Calculated properties

Within r2SCAN meta-GGA, RhSbS (space group P213) (at 300 K) is found to have a third- to second-order force ratio F3/F2 in percent at classical thermal displacements of 13, a percentage share of four-phonon interactions in the scattering of heat-conducting phonons of 3 and a coherence contribution to lattice thermal conductivity in percent of 0.00.